Simulation summary

r2SCAN+rVV10 predicts that UNiBa2S5 (#36) has a Ni-projected spin moment magnitude from a calculation with spin-orbit coupling of 1.24 Bohr magnetons and a U-projected spin moment magnitude from a calculation with spin-orbit coupling of 1.53 Bohr magnetons. r2SCAN+U gives CrZn2SbO6 (#11) a Cr-projected spin moment magnitude from a calculation with spin-orbit coupling of 2.46 Bohr magnetons and a net μ_spin (SOC) of 3.00 μB per formula unit.